Simulation summary

wurtzite beryllium oxide [P6_3mc, no. 186], V(Be)–V(Be) center, ground-state structure at each charge state q; HSEsol (remark: the spin is unsure; not checked against measurements); (2-/-) thermodynamic transition level above the valence band edge 2.41 eV; ∂(ε(-1/-2) − E_VBM)/∂P 11 meV/GPa; ∂(E_CBM − ε(-1/-2))/∂P 38 meV/GPa
AlN (aluminum nitride), Au(Al) center, net spin moment: 2 μB for charge +2, 3 μB for charge +1; HISS (remark: this method missed its lab check); (+/2+) thermodynamic transition level above the valence band edge 0.50 eV; (+/2+) thermodynamic transition level below the conduction band edge 6.12 eV
monoclinic hafnium oxide [P2_1/c, no. 14], V(O)–S(O) center, O sites with 3 Hf ligands, mean bond length 2.08 Å, and 3 Hf ligands, mean bond length 2.08 Å, net spin moment 1 μB when the charge is -1 and 0 μB when it is -2; HISS (remark: it has rearranged away from the named sites; one charge is never the lowest (negative U); this method missed its lab check); (2-/-) thermodynamic transition level above the valence band edge 6.15 eV; (2-/-) thermodynamic transition level below the conduction band edge 0.43 eV
low quartz (silica), Sn(Si)–S(O) center, net magnetization 1 μB (q = +3), 0 μB (q = +2), metastable geometry for q = +2; DD-r2SCAN (remark: it has rearranged away from the named sites; one charge is never the lowest (negative U); an unsure charge correction); (2+/3+) thermodynamic transition level above the valence band edge 3.30 eV; (2+/3+) thermodynamic transition level below the conduction band edge 7.28 eV
4H-SiC [P63mc], interstitial Ru, net spin 1 μB at charge -1 and 0 μB at charge -2; HISS (remark: this method missed its lab check); (2-/-) thermodynamic transition level above the valence band edge 2.88 eV; (2-/-) thermodynamic transition level below the conduction band edge 0.80 eV
Ni adatom on free-standing monolayer SnSe (puckered); dielectric-dependent range-separated hybrid r2SCAN (remark: the defect holds the carrier little better than the perfect sheet does; the same atoms are lower as another defect; such values missed their lab check); (2-/-) thermodynamic transition level above the valence band edge 2.10 eV; (2-/-) thermodynamic transition level below the conduction band edge 0.09 eV; ε(-1/-2) vs. vacuum -2.98 eV
Pb2ZrTiO6 [R3m], Co on Zr's site; r2SCAN with HSE06 band edges (remark: less sure for a partly filled d or f shell; the host's gap is unsure; this method missed its lab check); (0/+) thermodynamic transition level above the valence band edge 0.54 eV; (0/+) thermodynamic transition level below the conduction band edge 3.34 eV; (-/0) thermodynamic transition level above the valence band edge 0.95 eV; (-/0) thermodynamic transition level below the conduction band edge 2.93 eV; (2-/-) thermodynamic transition level above the valence band edge 1.74 eV; (2-/-) thermodynamic transition level below the conduction band edge 2.14 eV
ordered Mg0.5Zn0.5Se [P-4m2, no. 115], Li(Zn) center, ordered alloy; DD-RSH-CAM (remark: a lower state may be missing; this method missed its lab check); (-/+) thermodynamic transition level above the valence band edge 0.74 eV; (-/+) thermodynamic transition level below the conduction band edge 3.01 eV
rhombohedral yttrium oxyfluoride [R-3m, no. 166], Cd(Y) center; r2SCAN with HSE06 band edges (remark: a charge may not be stable; an unsure finite-size correction; the carriers may be the host's own; the host's gap may be too narrow; this method missed its lab check); (4-/3-) thermodynamic transition level above the valence band edge 6.64 eV; (4-/3-) thermodynamic transition level below the conduction band edge 0.00 eV
ordered In0.75Al0.25As [P-43m, no. 215], Sr(In) center, ordered alloy; r2SCAN+rVV10 with HSE06 band edges + a polaron self-interaction correction (remark: spin-orbit coupling matters here, and is left out; may be too deep; this method missed its lab check); (-/0) thermodynamic transition level above the valence band edge 0.39 eV; (-/0) thermodynamic transition level below the conduction band edge 0.65 eV
Zn4SeS3 [P-43m], C on Zn's site, an ordered alloy; r2SCAN with HSE06 band edges (remark: a charge may not be stable; the host's gap may be too narrow); (0/+) thermodynamic transition level above the valence band edge 1.54 eV; (0/+) thermodynamic transition level below the conduction band edge 1.50 eV; (-/0) thermodynamic transition level above the valence band edge 1.59 eV; (-/0) thermodynamic transition level below the conduction band edge 1.44 eV
Si2CN4 (silicon carbodiimide nitride) [Aea2, no. 41], Nb(C) center; r2SCAN with HSE06 band edges (remark: less sure for a partly filled d or f shell; the carriers may be the host's own; a charge may not be stable; the host's gap may be too narrow; this method missed its lab check); (2-/-) thermodynamic transition level above the valence band edge 4.44 eV; (2-/-) thermodynamic transition level below the conduction band edge 1.33 eV
2H-MoTe2 [P63/mmc], Li on Mo's site; r2SCAN+rVV10 with HSE06 band edges (remark: a charge may not be stable); (2-/-) thermodynamic transition level above the valence band edge 0.90 eV; (2-/-) thermodynamic transition level below the conduction band edge 0.29 eV; (3-/2-) thermodynamic transition level above the valence band edge 1.04 eV; (3-/2-) thermodynamic transition level below the conduction band edge 0.14 eV
tetragonal BaTiO3 [P4mm], Pd on Ba's site; r2SCAN with HSE06 band edges (remark: the perfect host is probably unstable at 0 K; less sure for a partly filled d or f shell; the host's gap is unsure); (+/2+) thermodynamic transition level above the valence band edge 0.84 eV; (+/2+) thermodynamic transition level below the conduction band edge 2.46 eV; (0/+) thermodynamic transition level above the valence band edge 1.11 eV; (0/+) thermodynamic transition level below the conduction band edge 2.20 eV
GaAs (gallium arsenide), W(i) center, net spin moment: 3 μB for charge +3, 2 μB for charge +2; HISS (remark: this method missed its lab check); (2+/3+) thermodynamic transition level above the valence band edge 0.15 eV; (2+/3+) thermodynamic transition level below the conduction band edge 1.57 eV
hexagonal La2O3 [P-3m1], C on O's site, net spin 0 μB at charge +6 and 1 μB at charge +5, in a metastable form at charge +5; r2SCAN (remark: it has rearranged away from the named sites; one charge is never the lowest (negative U); an unsure charge correction; this method missed its lab check); (5+/6+) thermodynamic transition level above the valence band edge 2.30 eV; (5+/6+) thermodynamic transition level below the conduction band edge 1.93 eV
sinoite (disilicon dinitride oxide), Ni(Si) center, net spin moment: 5 μB for charge +1, 4 μB for charge 0; HISS (remark: the spin is unsure; this method missed its lab check); (0/+) thermodynamic transition level above the valence band edge 0.90 eV; (0/+) thermodynamic transition level below the conduction band edge 6.53 eV
ordered Hf0.5Zr0.5O2 [Pc, no. 7], H(i)–F(O) center, at an O site coordinated by 1 Hf and 2 Zr (mean distance 2.11 Å), magnetic moment 1 μB in charge state +1 and 0 μB in charge state 0, metastable configuration in charge state +1; DD-r2SCAN (remark: one charge is never the lowest (negative U)); (0/+) thermodynamic transition level above the valence band edge 2.33 eV; (0/+) thermodynamic transition level below the conduction band edge 4.01 eV
Si (silicon), Sb(Si)–Sb(Si) center, net spin moment: 0 μB for charge +2, 1 μB for charge +1; HSE06 (remark: the pair isn't bound at some charges; depends on the cell's size); (+/2+) thermodynamic transition level above the valence band edge 0.89 eV; (+/2+) thermodynamic transition level below the conduction band edge 0.24 eV
stibnite antimony trisulfide [Pnma, no. 62], Mg(Sb) center, Wyckoff position 4c, coordinated by 6 S at an average distance of 2.84 Å; DD-RSH-CAM (remark: this method missed its lab check); (-/+) thermodynamic transition level above the valence band edge 0.54 eV; (-/+) thermodynamic transition level below the conduction band edge 1.28 eV
InGaZnO4 (IGZO) [P2/m, no. 10], F(i)–Li(Zn) center, cation-ordered structure, total magnetic moment 1 μB for q = -1 and 0 μB for q = -2; DD-r2SCAN (remark: the pair isn't bound at some charges); (2-/-) thermodynamic transition level above the valence band edge 2.15 eV; (2-/-) thermodynamic transition level below the conduction band edge 1.93 eV
Zn2SnO4 [P4122], interstitial Mo; HSE06 (remark: a lower state may be missing; the guest may have taken a host atom's site; less sure for a partly filled d or f shell; a charge may not be stable; the host's gap may be too narrow; this method missed its lab check); (4+/5+) thermodynamic transition level above the valence band edge 0.97 eV; (4+/5+) thermodynamic transition level below the conduction band edge 2.34 eV
diamond (carbon), I(C) center; r2SCAN with HSE06 band edges (remark: the host's gap may be too narrow); (0/+) thermodynamic transition level above the valence band edge 3.33 eV; (0/+) thermodynamic transition level below the conduction band edge 1.96 eV
ferroelectric lithium niobate [R3c, no. 161], Cu(Nb) center; r2SCAN with HSE06 band edges (remark: less sure for a partly filled d or f shell; the host's gap is unsure; this method missed its lab check); (2+/3+) thermodynamic transition level above the valence band edge 1.13 eV; (2+/3+) thermodynamic transition level below the conduction band edge 3.90 eV; (+/2+) thermodynamic transition level above the valence band edge 1.45 eV; (+/2+) thermodynamic transition level below the conduction band edge 3.58 eV; (2-/+) thermodynamic transition level above the valence band edge 1.57 eV; (2-/+) thermodynamic transition level below the conduction band edge 3.46 eV